| Compound | Case | Method | Remark | Result |
|---|---|---|---|---|
| Bi_3 on Si(111) terminated with 1 ML CH3, counted as one CH3 per top Si atom | lowest-energy flat-lying configuration | r²SCAN+rVV10 | - | r_min(Bi-Bi) within the cluster 2.86 Å; nearest-neighbor distance to a surface H atom 3.31 Å; sum of the Bader charges of the cluster atoms 0.05 e; net Hirshfeld spin moment of the cluster 1.0 μB; metal–support adhesion energy of the whole cluster, with the free cluster held in its adsorbed shape (positive if bound) 0.42 eV |
| cluster of 3 bismuth atoms on adsorbate-free CoSi2(111) whose surface is a Si-Co-Si trilayer | lowest-energy flat-lying configuration | r²SCAN+rVV10 | - | r_min(Bi-Bi) within the cluster 3.20 Å; nearest-neighbor distance to a surface Co atom 2.66 Å; sum of the Bader charges of the cluster atoms 0.63 e; net Hirshfeld spin moment of the cluster 0.0 μB; metal–support adhesion energy of the whole cluster, with the free cluster held in its adsorbed shape (positive if bound) 6.94 eV |
| 3-atom bismuth nucleus on the clean GaN(10-10) surface | lowest-energy flat-lying configuration | r²SCAN+rVV10 | - | r_min(Bi-Bi) within the cluster 3.02 Å; nearest-neighbor distance to a surface N atom 2.23 Å; sum of the Bader charges of the cluster atoms 0.69 e; net Hirshfeld spin moment of the cluster 0.6 μB; metal–support adhesion energy of the whole cluster, with the free cluster held in its adsorbed shape (positive if bound) 4.40 eV |
| 6-atom bismuth nucleus on the clean GaAs(110) surface | energetically preferred 3D or upright adsorption geometry | r²SCAN+rVV10 | - | r_min(Bi-Bi) within the cluster 3.01 Å; nearest-neighbor distance to a surface Ga atom 2.69 Å; sum of the Bader charges of the cluster atoms 0.44 e; net Hirshfeld spin moment of the cluster 0.0 μB; metal–support adhesion energy of the whole cluster, with the free cluster held in its adsorbed shape (positive if bound) 6.50 eV |
| 6-atom bismuth nucleus on the clean ZrN(100) surface | lowest-energy flat-lying configuration | r²SCAN+rVV10 | the flat form isn't level | r_min(Bi-Bi) within the cluster 3.00 Å; nearest-neighbor distance to a surface N atom 2.32 Å; sum of the Bader charges of the cluster atoms -2.10 e; net Hirshfeld spin moment of the cluster 0.0 μB; metal–support adhesion energy of the whole cluster, with the free cluster held in its adsorbed shape (positive if bound) 10.64 eV |
| 3-atom bismuth nucleus on the clean RuAl(110) surface | energetically preferred 3D or upright adsorption geometry | PBEsol | the heaped form may be barely stable, or a saddle | r_min(Bi-Bi) within the cluster 2.90 Å; nearest-neighbor distance to a surface Ru atom 2.61 Å; sum of the Bader charges of the cluster atoms 0.25 e; net Hirshfeld spin moment of the cluster 0.0 μB; metal–support adhesion energy of the whole cluster, with the free cluster held in its adsorbed shape (positive if bound) 4.92 eV |
| 5-atom bismuth nucleus on the clean MgO(100) surface | energetically preferred 3D or upright adsorption geometry | r²SCAN+rVV10 | - | r_min(Bi-Bi) within the cluster 3.00 Å; nearest-neighbor distance to a surface O atom 2.99 Å; sum of the Bader charges of the cluster atoms -0.05 e; net Hirshfeld spin moment of the cluster 0.8 μB; metal–support adhesion energy of the whole cluster, with the free cluster held in its adsorbed shape (positive if bound) 1.05 eV |